formula  case  theory  remark  result
pristine AlN(10$\bar{1}$0)  Si atom (in H7NSi3; bonded to 3 H and N) of reacted trisilylamine (split into H7NSi3 (on N) and 2 × H (on Al)), coverage 1.08 per nm²  PBEsol ΔSCF on r2SCAN+rVV10 geometries  its lab check passed, but had no case like this; other products may be lower  core-level Si 2p3/2 binding energy (from the vacuum level of the adsorbate-free surface, calibrated to one measured line) 106.26 eV
uncovered (111) face of palladium  Si atom (in C6H14NSi; bonded to N, and to 3 Pd of the surface) of reacted SiH3(NiPr2) (split into C6H14NSi (on Pd) and 3 × H (on Pd)), coverage 0.95 per nm²  RPBE ΔSCF on r2SCAN+rVV10 geometries  its lab check passed, but had no case like this; other products may be lower  core-level Si 2p3/2 binding energy (from the Fermi level, calibrated to one measured line) 99.71 eV
bare Mo(110)  Si atom (in SiH; bonded to H, and to 4 Mo of the surface) of reacted SiH3 (split into SiH (on Mo) and 2 × H (on Mo)), coverage 0.89 per nm²  PBEsol ΔSCF on r2SCAN+rVV10 geometries  its lab check passed, but had no case like this; other products may be lower  core-level Si 2p3/2 binding energy (from the Fermi level, calibrated to one measured line) 98.78 eV
SiO$_2$(101) (α-cristobalite, single SiOH: 4.9 nm⁻²)  Si atom (in C2H9N2Si; bonded to H and 2 N, and to O of the surface) of the adsorbed product of the step O-SiH(NMe2)2* + NH3 → O-SiH(NH2)(NMe2)* + HNMe2 (earlier: SiH(NMe2)3 binds at O-H and loses NMe2 as HNMe2), coverage 0.61 per nm²  HSE06 ΔSCF on r2SCAN+rVV10 geometries  its lab check passed, but had no case like this; the product may have lower forms  core-level Si 2p3/2 binding energy (from the vacuum level of the adsorbate-free surface, calibrated to one measured line) 107.63 eV; core-level Si 2p3/2 binding-energy shift (relative to the substrate's own line) -1.07 eV
Cl:Si$_{0.5}$Ge$_{0.5}$(100)-(2×1) with both atoms of every dimer singly Cl-terminated  surface Si atom (bonded to Si and 2 Ge, and to C of the adsorbate; 2.0 Å below the adsorbate-free surface's top heavy atom) beside reacted AlMe2Cl (split into CH3AlCl2 (with Cl from the slab, on Cl) and CH3 (on Si)), coverage 0.82 per nm²  HSE06 ΔSCF on r2SCAN+rVV10 geometries  its lab check passed, but had no case like this; one random arrangement of the alloy; other products may be lower  core-level Si 2p3/2 binding energy (from the vacuum level of the adsorbate-free surface, calibrated to one measured line) 105.44 eV; core-level Si 2p3/2 binding-energy shift (relative to the substrate's own line) 0.01 eV
bare cubic TaN(100), distorted  Si atom (bonded to 2 H and 2 Cl, and to N of the surface) of intact adsorbed SiH2Cl2, coverage 0.65 per nm²  r2SCAN ΔSCF on r2SCAN+rVV10 geometries  its lab check passed, but had no case like this; the thin slab distorts; the surface is metastable, as it has a lower form; the slab is probably too thin, so it may be 0.4 eV off; at best metastable, as a reacted form is lower  core-level Si 2p3/2 binding energy (from the Fermi level, calibrated to one measured line) 102.18 eV
clean (11$\bar{2}$0) surface of the 4H polytype of SiC  surface Si atom (bonded to 3 C, and to C and Zn of the adsorbate; level with the adsorbate-free surface's top heavy atom) beside reacted ZnEt2 (split into C2H5Zn (on C and Si) and C2H5 (on Si)), coverage 0.93 per nm²  r2SCAN ΔSCF on r2SCAN+rVV10 geometries  its lab check passed, but had no case like this; other products may be lower  core-level Si 2p3/2 binding energy (from the vacuum level of the adsorbate-free surface, calibrated to one measured line) 105.31 eV; core-level Si 2p3/2 binding-energy shift (relative to the substrate's own line) -0.23 eV; initial-state part of the Si 2p3/2 shift (relative to the substrate's own line) -0.41 eV; final-state (screening) part of the Si 2p3/2 shift (relative to the substrate's own line) 0.18 eV
clean β-Si$_3$N$_4$(0001) surface  surface Si atom (bonded to 4 N; 0.6 Å below the adsorbate-free surface's top heavy atom) beside reacted SF6 (split into F2S (on N) and 4 × F (on Si)), coverage 0.67 per nm²  HSE06 ΔSCF on r2SCAN+rVV10 geometries  its lab check passed, but had no case like this; the surface is metastable, as it has a lower form; other products may be lower  core-level Si 2p3/2 binding energy (from the vacuum level of the adsorbate-free surface, calibrated to one measured line) 107.62 eV; core-level Si 2p3/2 binding-energy shift (relative to the substrate's own line) 0.80 eV
NiSi(010) (clean surface, Pnma indexing, b = shortest axis)  surface Si atom (bonded to 4 Ni and Si, and to N of the adsorbate; level with the adsorbate-free surface's top heavy atom) beside intact adsorbed MeNH2, coverage 0.89 per nm²  PBEsol ΔSCF on r2SCAN+rVV10 geometries  its lab check passed, but had no case like this; the thin slab distorts; the surface is metastable, as it has a lower form  core-level Si 2p3/2 binding energy (from the Fermi level, calibrated to one measured line) 99.99 eV; core-level Si 2p3/2 binding-energy shift (relative to the substrate's own line) 0.23 eV
pristine Cu$_2$O(111)  Si atom (in Cl4Si2; bonded to 2 Cl and Si, and to O of the surface; one of 2 alike) of reacted Si2Cl6 (split into Cl4Si2 (on Cu and O) and 2 × Cl (on Cu)), coverage 0.81 per nm²  PBEsol ΔSCF on r2SCAN+rVV10 geometries  its lab check passed, but had no case like this; another termination may be more stable; the surface is metastable, as it has a lower form; other products may be lower; less sure, as electrons probably drifted into a level that the hole pulls down  core-level Si 2p3/2 binding energy (from the vacuum level of the adsorbate-free surface, calibrated to one measured line) 107.01 eV
hydroxylated wurtzite ZnO(0001) (5.6 bridging OH/nm²)  Si atom (bonded to 3 H and Si, and to O of the surface) of intact adsorbed Si2H6, coverage 0.92 per nm²  r2SCAN ΔSCF on r2SCAN+rVV10 geometries  its lab check passed, but had no case like this; the slab has an unscreened polarization field; the slab's own field lowers the top's lines by roughly 0.2 eV against the substrate's; at best metastable, as a reacted form is lower; a bond of the surface opens  core-level Si 2p3/2 binding energy (from the vacuum level of the adsorbate-free surface, calibrated to one measured line) 104.19 eV
CoSi$_2$(111) (bare, Si-Co-Si termination)  surface Si atom (bonded to 3 Co and 3 Si, and to C of the adsorbate; 0.1 Å below the adsorbate-free surface's top heavy atom) beside intact adsorbed NiCp2, coverage 0.91 per nm²  PBEsol ΔSCF on r2SCAN+rVV10 geometries  its lab check passed, but had no case like this; partly dissociated, with a bond stretched by over 18%  core-level Si 2p3/2 binding energy (from the Fermi level, calibrated to one measured line) 99.46 eV; core-level Si 2p3/2 binding-energy shift (relative to the substrate's own line) -0.12 eV